threefold vacancy beside Zr and Al in polar HfO2 at Δμ(O) = −4.4 eV; DFT-HSE06 (remark: Fermi level 2 eV below the conduction edge); formation energy (E_form): 2.84 eV